V_O near the orthorhombic Hf0.5Zr0.5O2(100)/amorphous Al2O3 interface, 0.1 Å into the orthorhombic Hf0.5Zr0.5O2 from interface 2, at a site bonded to 1 Al + 1 Hf + 1 Zr, Fermi level at the VBM of orthorhombic Hf0.5Zr0.5O2, against O2 molecules / HISS (remark: one site in one model; not checked against measurements) / formation energy for a defect charge of +2 -3.22 eV / formation energy for a defect charge of +1 2.10 eV / formation energy for a defect charge of 0 6.84 eV